DFT results

rhombohedral Li$_{3}$GeS$_{2}$ (10$\bar{1}$4) (R$\bar{3}$m, #166) | r2SCAN meta-GGA | γ$_{surf}$ 0.53 J m⁻²
trigonal Ni$_{26}$La$_{3}$ (10$\bar{1}$2) (P$\bar{3}$m1, #164) | r2SCAN meta-GGA | γ$_{surf}$ 1.82 J m⁻²
tetragonal AlBe$_{8}$Mn$_{16}$Si$_{23}$ (100) (P4mm, #99), no spin | r2SCAN meta-GGA | γ$_{surf}$ 2.11 J m⁻²
monoclinic V$_{5}$MnN$_{3}$ (131) (Cm, #8) | r2SCAN meta-GGA | γ$_{surf}$ 2.05 J m⁻²
YZn2 (Imma), (031) surface | r2SCAN meta-GGA (remark: perhaps lowered by a distortion) | γ$_{surf}$ 1.33 J m⁻²
Fe$_{2}$W Laves phase (21$\bar{3}$0) | r2SCAN meta-GGA | γ$_{surf}$ 3.02 J m⁻²
hexagonal NiTaB (11$\bar{2}$1) (P$\bar{6}$2m, #189), no spin | r2SCAN meta-GGA | γ$_{surf}$ 2.98 J m⁻²
orthorhombic CrFe$_{3}$O$_{8}$ (130) (Cmmm, #65) | r2SCAN meta-GGA | γ$_{surf}$ 0.73 J m⁻²
tetragonal Sn$_{2}$Co$_{4}$NbZr (113) (P4/mmm, #123) | r²SCAN+rVV10 | γ$_{surf}$ 2.33 J m⁻²
SrBeSi (P63/mmc), (0001) surface | r2SCAN meta-GGA | γ$_{surf}$ 1.18 J m⁻²
tetragonal TlRb$_{2}$CsAt$_{4}$ (210) (P4/mmm, #123) | r²SCAN+rVV10 (remark: perhaps lowered by a distortion) | γ$_{surf}$ 0.25 J m⁻²
Li8O(SO4)3 (Fm-3c), (111) surface | r2SCAN meta-GGA | γ$_{surf}$ 0.20 J m⁻²
hexagonal SnKAs (11$\bar{2}$0) (P6$_{3}$mc, #186) | r²SCAN+rVV10 | γ$_{surf}$ 0.62 J m⁻²
tetragonal Mn$_{4}$Co$_{2}$MgLiS$_{8}$ (112) (P$\bar{4}$2m, #111) | r2SCAN meta-GGA | γ$_{surf}$ 0.69 J m⁻²
hexagonal Zr$_{3}$O (11$\bar{2}$2) (P6$_{2}$22, #180) | DFT (PBEsol) | γ$_{surf}$ 1.97 J m⁻²
cubic Co$_{6}$TaTi (111) (Fm$\bar{3}$m, #225) | r2SCAN meta-GGA | γ$_{surf}$ 2.47 J m⁻²
orthorhombic Pd$_{6}$Se (210) (Pnma, #62) | r2SCAN meta-GGA | γ$_{surf}$ 0.95 J m⁻²
monoclinic MoCrO$_{3}$ (100) (P2/c, #13) | r²SCAN+U | γ$_{surf}$ 1.62 J m⁻²
monoclinic SnAlPtIrHf$_{2}$Li$_{2}$ (021) (Cc, #9) | r2SCAN meta-GGA (remark: may be polar) | γ$_{surf}$ 1.70 J m⁻²
tetragonal Mn$_{4}$BaN$_{3}$ (001) (P4/mmm, #123) | r2SCAN meta-GGA (remark: perhaps lowered by a distortion) | γ$_{surf}$ 0.68 J m⁻²
rhombohedral FeMnO$_{3}$ (11$\bar{2}$0) (R3, #146) | r2SCAN meta-GGA | γ$_{surf}$ 1.15 J m⁻²
tetragonal BeFe$_{4}$V$_{2}$Si (201) (P4/mmm, #123), no spin | r2SCAN meta-GGA | γ$_{surf}$ 3.78 J m⁻²
Mg2NbN3 (P-3m1), (0001) surface | r2SCAN meta-GGA | γ$_{surf}$ 1.58 J m⁻²
monoclinic TlNaBr$_{4}$ (100) (P2$_{1}$/c, #14) | r²SCAN+rVV10 | γ$_{surf}$ 0.18 J m⁻²
monoclinic Ru$_{2}$Sm$_{2}$Ce (110) (C2/c, #15) | r2SCAN meta-GGA (remark: perhaps lowered by a distortion) | γ$_{surf}$ 1.15 J m⁻²
PbGe2O6 (P321), (30-32) surface | r2SCAN meta-GGA | γ$_{surf}$ 1.21 J m⁻²
tetragonal RhFe$_{3}$Y$_{2}$Ge$_{4}$ (103) (P$\bar{4}$m2, #115), no spin | DFT (PBEsol) | γ$_{surf}$ 1.64 J m⁻²
orthorhombic BeCdSe$_{2}$ (010) (Pna2$_{1}$, #33) | r2SCAN meta-GGA | γ$_{surf}$ 0.37 J m⁻²
triclinic InHg$_{6}$AgSi$_{4}$O$_{4}$F$_{24}$ (110) (P1, #1) | r2SCAN meta-GGA (remark: may be polar) | γ$_{surf}$ 0.51 J m⁻²
hexagonal AuPtDy (30$\bar{3}$2) (P$\bar{6}$2m, #189) | r2SCAN meta-GGA | γ$_{surf}$ 1.22 J m⁻²
orthorhombic Bi$_{2}$InCdRb (010) (Cmme, #67) | r2SCAN meta-GGA | γ$_{surf}$ 0.17 J m⁻²
Al2Ge2O7 (P-1), (010) surface | r2SCAN meta-GGA | γ$_{surf}$ 1.21 J m⁻²